Computed values

Hf6Re2WPt3 [Cmmm] by LDA (remark: doubtful: it includes the strain energy of another functional's geometry) => excess enthalpy over a mechanical mixture of P4/mmm Hf2RePt and P4/mmm Hf2WPt -5.282 meV atom⁻¹
Hf6ReW2Pt3 [Cmmm] by LDA (remark: doubtful: it includes the strain energy of another functional's geometry) => excess enthalpy over a mechanical mixture of P4/mmm Hf2RePt and P4/mmm Hf2WPt -0.475 meV atom⁻¹